{"formula": "CaCo5P3", "sg": "Cmcm", "xc": "r2SCAN+DMFT at 600 K with a fixed double counting", "magnetic ions' share of the states at the poorer edge of the gap by DMFT, taken as 0 if there is no gap or a wide band sets it [%]": 0.00}